{"compound": "vacancy-compensated Y-doped Hf0.75Zr0.25O2 (monoclinic, P21/c) with 12.5% Y on cation sites and 3.12% vacancies on O sites", "system": "zero external stress, random alloy modelled by one Hf21Zr7Y4O62 SQS", "method": "r²SCAN+rVV10", "remark": "not checked against measurements", "ΔE relative to the polar Pca2_1 phase [meV per formula unit]": -16.3}
{"compound": "the reaction AlH3(N(CH3)3)* → AlH2(N(CH3)3)* + H* on Ir(111) precovered with 3.1 acac per nm²", "system": "1.61 nm² cell, acac: acetylacetonate", "method": "r²SCAN+rVV10//rev-vdW-DF2", "remark": "the same calculation in rev-vdW-DF2 missed its lab check on clean surfaces' barriers; the layer has a lower arrangement that the search missed; the layer rearranges into a higher form than its reference, and a lower one may exist; the search may have missed a lower arrangement of the layer; any barrier to entering the layer is left out", "TS energy vs. gas-phase reactant [eV]": -3.81}
{"compound": "diffusion of the interstitial B along the Σ11 (113)[1-10] symmetric tilt grain boundary in fluorite CoSi2", "method": "DFT (PBEsol)", "remark": "not checked against measurements", "migration activation energy E_a,m parallel to [1-10] [eV]": 1.53}
{"compound": "gallium antimonide", "system": "substitutional sulfur impurity at the antimony site (S(Sb)), charge state +1", "method": "DFT (r2SCAN)", "S–Ga interatomic distance (4 closest Ga neighbours) [angstrom]": 2.55, "force constant k of the S–Ga stretch (4 nearest Ga atoms) [eV/Å²]": 1.3}
{"compound": "ZrSiO4", "space_group": "I41/amd", "system": "interstitial Pt", "method": "DD-RSH-CAM", "remark": "a lower state may be missing; a charge may not be stable; this method missed its lab check on levels", "emission linewidth at room temperature for electron capture by the +2 charge state [eV]": 0.92}
{"compound": "bond cleavage in cyclo[C(CO)CCHCHCH]* yielding cyclo[CCCHCHCH]* and CO* on the Pt(111) slab", "method": "rev-vdW-DF2", "remark": "not checked against measurements", "reaction energy for separately adsorbed reactants and products [eV]": 0.05}
{"compound": "zinc(II) oxide", "system": "nitrogen–vacancy defect pair (N(O)–Vac(O)), charge +1, Cs symmetry, atom: the defect's N, with 4 Zn as neighbours", "method": "DFT (r2SCAN)", "highest local vibrational mode (LVM) frequency with only this atom allowed to move [cm^-1]": 666, "Einstein wavenumber along the intermediate principal axis (all other atoms fixed) [cm^-1]": 565, "lowest principal Einstein frequency of the atom with the rest of the lattice held fixed [cm^-1]": 539}
{"compound": "aluminum nitride", "system": "boron–hydrogen defect pair (B(Al)–H(i)), net spin moment: 0 μB for charge +1, 1 μB for charge 0", "method": "hybrid DFT (HSE06)", "remark": "one charge is never the lowest (negative U); such barriers missed their lab check, and real ones can be far lower", "classical electron trapping barrier from configuration-coordinate potential energy curves, defect charge +1 before capture [eV]": 0.11, "Marcus barrier for electron capture in charge state +1 [eV]": 0.01, "classical barrier to hole trapping by the defect in charge state 0, from configuration-coordinate curves [eV]": 1.95}